Task: estimate the r2SCAN result for an Li atom dissolved interstitially in amorphous TiO2 (net charge +1, mean of per-cell minimum-energy sites) (remark: this method missed its lab check; a learned potential made the glass).
Answer: minimum interatomic distance to Li 2.00 Å